Calculated properties

monoclinic As1 Pd2 Te1 in P2₁/c, #14, substitutional Sb on the As site (Sb_As), 1/8 substitution; HSE06 hybrid DFT (remark: doubtful: it includes the strain energy of another functional's geometry); substitution energy: -0.24 eV